Simulation summary

unsupported (101) thin film of I41/amd anatase TiO2 with a thickness of 6 metal-atom layers, 2×1 cell, bare, doped with 1 Ta for Ti and 1 N for O per 39 Å² cell, dopants in the outermost cation layer
functional: PBEsol on r2SCAN+rVV10 geometries
remark: not checked against measurements
solution energy (taking up monoclinic TaON and giving off rutile TiO2): 0.292 eV per Ta
change in vacuum-level offset upon doping (face nearer the dopants minus far face): -0.08 eV

freestanding Hf0.5Zr0.5O2 membrane with (101) faces and 6 cation layers, derived from the tetragonal P42/nmc polymorph, indexed on a 3.6 × 3.6 × 5.2 Å cell, Hf and Zr in alternate planes, bare, doped with 1 Ta for Hf and 1 N for O per 45 Å² cell, dopants in the outermost cation layer
functional: LDA on r2SCAN+rVV10 geometries
remark: not checked against measurements; the doped film is only metastable
solution energy, taking up monoclinic TaON and giving off monoclinic HfO2: 0.285 eV per Ta
change in vacuum-level offset upon doping (face nearer the dopants minus far face): 0.22 eV

vacuum-separated ZrO2 (001) slab containing 6 cation layers and constructed from the monoclinic structure (space group P21/c), 2×1 cell, bare, doped with 1 Ta for Zr and 1 N for O per 54 Å² cell, dopants in the second cation layer
functional: LDA on r2SCAN+rVV10 geometries
remark: not checked against measurements
solution energy, taking up monoclinic TaON and giving off monoclinic ZrO2: 0.571 eV per Ta
change in vacuum-level offset upon doping (face nearer the dopants minus far face): 0.24 eV